DFT-HSE06 predicts that Cs4Bi3O2F15 (Pmm2) has a calculated minimum direct band gap of 3.94 eV and a calculated Eg^SOC of 3.97 eV.
DFT-r2SCAN predicts that Ti₈Tc₃Ni₅ (Pm-3m) has a magnetization M of 0.00 Bohr magnetons per atom.
r2SCAN+U gives BaCo₄RuO₇ (Cc) a calculated electronic band gap of 0.36 eV.
DD-r2SCANH gives β-C2S a DD-r2SCANH minimum direct gap minus fundamental gap of 0.00 eV.
DFT-r2SCAN predicts that SrTi2H6 (P21/c) has a magnetization M of 0.00 Bohr magnetons per atom.
r2SCAN+rVV10 predicts that Pd2Au2MoTe5 (P1) has a magnetization M of 0.00 Bohr magnetons per atom.
r2SCAN+U, by a search for non-collinear orders predicts that NbMoO₄ (Cmmm) has a net magnetic moment (non-collinear calculation) of 0.00 μB per formula unit.
r2SCAN+U gives SrCo2GeO6 (C2/m) an E_form of -1.93 eV per atom.
DFT-r2SCAN gives the (112) facet of MoFeSi (Pnma) a specific surface energy of 2.20 J m⁻².
DFT-r2SCAN gives Sc₂ZrFe₃Ge₃ (Pnma) a shear modulus of elasticity of 71 GPa and a Young's modulus of elasticity of 176 GPa.
r2SCANh gives Be₄Ga₂Ge₃SiN₁₀ (P2₁) a calculated electronic band gap of 4.90 eV.
DFT-r2SCAN gives VAsO₅ (vanadyl arsenate) (P1) a calculated minimum direct band gap of 3.13 eV.
DFT-r2SCAN predicts that Sr₂Ga₃Si₄ (I4/mmm) has a magnetization M of 0.00 Bohr magnetons per atom.
HSE06+D3 gives NH₄CrCl₃ (Cc) an average volume per atom of 14.0 A^3/atom.
DFT-r2SCAN predicts that ScAg₂Sn (P6₃/mmc) has a magnetization M of 0.00 Bohr magnetons per atom.
r2SCAN+rVV10 predicts that LaNbF₇ (P-1) has a calculated density of 4.90 g/cm³, an energy relative to the most stable decomposition products of 39 meV/atom and an E_coh of 5.72 eV per atom.